[r2SCAN] Li₈Ag₄BiSb₃ (P4̄3m) (remark: doubtful: the cell and its end members may not have kept one structure): alloy formation enthalpy from the F4̄3m parent compounds Li₂AgBi and Li₂AgSb = 1.498 meV/atom